According to r2SCAN+rVV10, Cs2NbNiS4 (Fddd) has a distance to the next valence band of its spin of 0.00 eV. According to GW (G0W0 from r2SCAN), Cu2CdGeTeS3 (Cm) has a quasiparticle weight at valence top of 0.69 and a quasiparticle weight at conduction bottom of 0.75. According to r²SCAN, La2Au4ZnAl3 (P-4m2) has an interband ε2 (0.5 eV) of 83, an interband ε2 (0.75 eV) of 43, an interband ε2 (1 eV) of 31, an interband ε2 (1.25 eV) of 27, an interband ε2 (1.5 eV) of 19 and an interband ε2 (2 eV) of 13. According to r2SCAN+rVV10, K2Na2P2S6 (C2/m) has a field gradient Vzz (K) of -1.85 ×10²¹ V/m², a field gradient's asymmetry (K) of 0.83, a quadrupole coupling size (K) of 2.70 MHz, a highest NQR line (K) of 1.50 MHz, a field gradient Vzz (Na) of -0.055 ×10²¹ V/m² and a field gradient's asymmetry (Na) of 0.06. According to r2SCAN+rVV10 shifted to the HSE06 gap, C10H6BrNO2 (P-1) has a refractive index at long wavelengths of 2.04, an electronic permittivity of 4.18, a refractive index at 589 nm of 2.34, a birefringence at long wavelengths of 1.003, a birefringence at 589 nm of 1.564 and an onset of direct absorption at 1 per μm of 2.59 eV. According to r²SCAN, CsPrSiO4 (P2_1/m) has an electrons per atom (filled shells, Cs 5p) of 5.9, a band centre from the valence band top (filled shells, Cs 5p) of -6.46 eV, an electrons per atom (filled shells, Pr 5d) of 1.2, a band centre from the valence band top (filled shells, Pr 5d) of -2.19 eV, an electrons per atom (filled shells, Si 3p) of 0.9 and a band centre from the valence band top (filled shells, Si 3p) of -3.21 eV. According to r2SCAN+rVV10, RbSrHoBr6 (P-31c) has a formation energy of -2.2 eV/atom. At the r²SCAN level, CsLiIrF6 (P312) shows a theoretical least direct gap of 0.58 eV. At the r2SCAN+rVV10 level, Ag2CuHgCl6 (P1) shows a formation energy of -0.7 eV/atom. According to r²SCAN, VMoRhPt (Pmmm) has a mean Bader basin volume (V) of 9.5 Å³, a mean Bader basin volume (Mo) of 13.7 Å³, a mean Bader basin volume (Rh) of 15.6 Å³ and a mean Bader basin volume (Pt) of 18.2 Å³. According to r²SCAN, Zr2PdPt (Pmn2_1) has a mean interband ε2 from 800 to 2500 nm of 35. At the r2SCAN+rVV10 level, SrCaZn2Bi4 (I4mm) shows a bulk modulus of 40 GPa.